According to r2SCAN + T-matrix and Boltzmann transport, the Au_Ga defect in ZB gallium(III) arsenide (neutral defect with 2 unpaired electrons, concentration 1 × 10²⁰ cm⁻³, T = 300 K, RTA) (remark: this method missed its lab check; leaves out scattering by the defect's spin or reorientation; rough, as its electronic state depends on the k-points; sensitive to a small gap between the defect's levels) has a frequency below which phonons contribute 50% of κL of 2.4 THz and a phonon MFP Λ at κ_cum/κL = 50% of 74 nm.